Simulation summary

HSE06 ΔSCF on r2SCAN geometries run on amorphous InGaZnO4 of low density (5.53 g/cm³), hydroxyl's O at interstitial H (charge -1; with two electrons trapped on metals) (remark: a learned potential made the glass; without the cell's charged background, about 0.2 eV higher per unit of positive charge; some sites may ionize in a larger cell; some sites aren't minima in HSE06; most sites include a lasting rearrangement of the glass; most sites are probably less stable than at charge +1) finished: mean core-level binding-energy shift ΔE_B of O 1s (4 sites bonded to 1 In and 1 Ga, zero at the O average of the defect-free film) = 1.31 eV, mean O 1s core-level binding-energy shift over the 3 sites bonded to 1 In, 1 Ga and 1 Zn (relative to the O mean in the defect-free film) = 1.68 eV, mean core-level binding-energy shift ΔE_B of O 1s (3 sites bonded to 1 In and 1 Zn, zero at the O average of the defect-free film) = 0.59 eV
LAK ΔSCF on r2SCAN geometries run on amorphous In-Ga-Zn oxide (In:Ga:Zn = 2:1:1), random atom, defect-free (remark: not checked against measurements; a learned potential made the glass) finished: avg. ΔBE(O 1s) (56 sites, vs. mean O BE of the defect-free film) = -0.03 eV, minimum ΔE_B(O 1s) over 56 sites, referenced to the mean for O in the defect-free film = -0.77 eV, ΔBE(O 1s) relative to the O mean in the defect-free film (max of 56 sites) = 0.52 eV, 1σ spread of the O 1s core-level binding-energy shift over 56 sites = 0.34 eV, mean core-level binding-energy shift ΔE_B of O 1s (7 sites bonded to 2 In and 1 Ga, zero at the O average of the defect-free film) = -0.19 eV, mean O 1s core-level binding-energy shift over the 8 sites bonded to 2 In, 1 Ga and 1 Zn (relative to the O mean in the defect-free film) = 0.06 eV
LAK ΔSCF on r2SCAN geometries run on amorphous InZnO_x (In/Zn = 1/1), O atom (neighbours In at 2.07 Å (which has 5 O), Zn at 2.12 Å (4 O), In at 2.21 Å (6 O), In at 2.55 Å (5 O); 2.93 Å from the defect) at an O vacancy (charge +2; the missing O was bonded to 3 In; nearest metals In at 1.9 Å, In at 2.1 Å, In at 2.6 Å, Zn at 2.9 Å and Zn at 3.3 Å) (remark: not checked against measurements; a learned potential made the glass; without the cell's charged background, about 0.2 eV higher per unit of positive charge) finished: XPS chemical shift ΔE_b of the O 1s level relative to its mean in the defect-free film = 0.14 eV
r2SCAN ΔSCF run on alpha-quartz SiO2, C–H defect pair (C_Si–H_i), charge -1, atom: O with 1 Si at 1.55 Å, 1.7 Å from the defect (remark: such values missed their lab check) finished: O 1s core-electron binding energy shift (ΔCEBE) relative to the pristine lattice = -4.59 eV, initial-state O 1s binding-energy shift with respect to the pristine crystal = -3.98 eV, final-state contribution to the O 1s core-level shift relative to the perfect crystal = -0.61 eV
r2SCAN ΔSCF run on wurtzite GaN [P63mc], Mg on Ga's site next to O on N's site, charge 0, atom: O with 3 Ga at 1.99 to 2.00 Å and 1 Mg at 2.05 Å, part of the defect (remark: such values missed their lab check) finished: O 1s core-level binding energy shift relative to substitutional O on the N site in charge state +1 = -0.57 eV, O 1s initial-state CLS vs. O_N (q = +1) = -0.79 eV, final-state relaxation contribution to the O 1s BE shift (reference: O on the N sublattice at charge +1) = 0.22 eV
r2SCAN ΔSCF on HSE06 geometries run on HfO2/SiO2 on Si(110), O atom (bonded to 1 Si at 1.60 Å and 1 Hf at 1.94 Å with an angle of 142°; 3.3 Å from the defect's centre; 1.3 Å into the amorphous SiO2 from the SiO2/HfO2 interface nearest the channel's lower face) at interstitial H (charge -1; 2.3 Å into the amorphous SiO2 from the SiO2/HfO2 interface nearest the channel's lower face) in a stack (remark: atoms' shifts narrowly missed their lab check; one small model of the interface; a bond of the stack has broken) finished: ΔE_B(O 1s) relative to the average inside the defect-free amorphous SiO2 on the upper channel surface = -1.28 eV
r2SCAN ΔSCF run on amorphous GaZnO_x (Ga/Zn = 2/1), O atom (neighbours Ga at 1.86 Å (which has 4 O), Zn at 1.95 Å (5 O), Ga at 2.03 Å (4 O), Ga at 2.09 Å (5 O); 3.92 Å from the defect) at an O vacancy holding two H (charge 0; as two H on metals; the missing O was bonded to 3 Ga; nearest metals Ga at 1.9 Å, Ga at 2.0 Å, Ga at 2.4 Å, Ga at 3.3 Å and Ga at 3.4 Å) (remark: not checked against measurements; a learned potential made the glass) finished: XPS chemical shift ΔE_b of the O 1s level relative to its mean in the defect-free film = 0.13 eV
LAK ΔSCF on r2SCAN geometries run on amorphous In-Ga-Zn oxide (In:Ga:Zn = 2:1:2), hydroxyl's O at interstitial H (charge -1; with two electrons trapped on metals) (remark: a learned potential made the glass; without the cell's charged background, about 0.2 eV higher per unit of positive charge; most sites may ionize in a larger cell; some sites aren't minima in HSE06; most sites include a lasting rearrangement of the glass; most sites are probably less stable than at charge +1) finished: avg. ΔBE(O 1s) (16 sites, vs. mean O BE of the defect-free film) = 1.04 eV, minimum ΔE_B(O 1s) over 16 sites, referenced to the mean for O in the defect-free film = 0.09 eV, ΔBE(O 1s) relative to the O mean in the defect-free film (max of 16 sites) = 1.86 eV, mean core-level binding-energy shift ΔE_B of O 1s (3 sites bonded to 2 In and 1 Zn, zero at the O average of the defect-free film) = 0.96 eV, mean core-level binding-energy shift ΔE_B of O 1s (3 sites bonded to 1 In and 1 Zn, zero at the O average of the defect-free film) = 0.45 eV, mean core-level binding-energy shift ΔE_B of O 1s (3 sites bonded to 1 In and 2 Zn, zero at the O average of the defect-free film) = 1.10 eV
PBEsol ΔSCF on HSE06 geometries run on overlayer of Al2O3 on (001)-oriented GaAs terminated by arsenic atoms, O atom (bonded to 3 Al at 1.71 to 1.91 Å; 1.9 Å into the amorphous Al2O3 from the interface) in a stack (remark: atoms' shifts narrowly missed their lab check; one small model of the interface) finished: O 1s binding energy shift relative to the average inside the amorphous Al2O3 = -0.52 eV, initial-state O 1s core-level shift with respect to the average line position inside the a-Al2O3 = -0.13 eV, final-state (relaxation) component of the O 1s chemical shift referenced to the mean peak position inside the amorphous Al2O3 = -0.39 eV
r2SCAN ΔSCF on HSE06 geometries run on interface model of orthorhombic Hf0.5Zr0.5O2(100) on a-SiO2, O atom (bonded to 2 Hf at 2.11 to 2.23 Å and 2 Zr at 2.13 to 2.22 Å; 2.4 Å from the defect's centre; 5.0 Å into the orthorhombic Hf0.5Zr0.5O2 from the interface) at an O vacancy (charge -2; 5.7 Å into the orthorhombic Hf0.5Zr0.5O2 from the interface) in a stack (remark: atoms' shifts narrowly missed their lab check; one small model of the interface; the alloy is an ordered stand-in) finished: core-level O 1s binding-energy shift (relative to the mean line inside the orthorhombic Hf0.5Zr0.5O2 without the defect) = -0.17 eV
PBEsol ΔSCF on HSE06 geometries run on SiO2 on Si3N4, O atom (bonded to 2 Si at 1.59 to 1.63 Å with an angle of 132°; 4.3 Å from the defect's centre; 0.9 Å into the amorphous SiO2 from the interface) at an O vacancy (charge -1; spin moment 1 μB; 2.7 Å into the amorphous SiO2 from the interface) in a stack (remark: atoms' shifts narrowly missed their lab check; one small model of the interface; the mean of any spin-split line) finished: E_B − ⟨E_B⟩ for O 1s (average taken inside the amorphous SiO2 without the defect) = -1.14 eV
r2SCAN ΔSCF run on In2O3 with an amorphous structure, O atom (neighbours In at 2.06 Å (which has 6 O), In at 2.06 Å (6 O), In at 2.10 Å (6 O)), undefected host, quenched structure no. 3 (remark: not checked against measurements; a learned potential made the glass) finished: XPS chemical shift ΔE_b of the O 1s level relative to its mean in the defect-free film = -0.53 eV